DFT results

With r2SCAN+rVV10, we obtain for tetragonal AlZn₄AuAgPd₃ (#99) a cell volume per atom of 14 Å^3/atom.

With r2SCAN, we obtain for hexagonal Ga₂Sr (#191) a cell volume per atom of 26 Å^3/atom.

Calculations on GeSiS (C222) with r2SCAN+rVV10 yield a cell volume per atom of 23 Å^3/atom.

With r2SCAN+rVV10, we obtain for hexagonal Pa₂BiS₆ (#189) (NSP calculation) a cell volume per atom of 20 Å^3/atom.

Calculations on SrPrEuNbO6 (P-1) with r2SCAN yield a cell volume per atom of 15 Å^3/atom.

Calculations on monoclinic VCoY₂N₄ (#7) with r2SCAN yield a cell volume per atom of 13 Å^3/atom.

Calculations on tetragonal TiGe₂N₄ (#122) with r2SCAN yield a cell volume per atom of 12 Å^3/atom.

With r2SCAN+rVV10, we obtain for orthorhombic VMn₂S₄ (#65) a cell volume per atom of 18 Å^3/atom.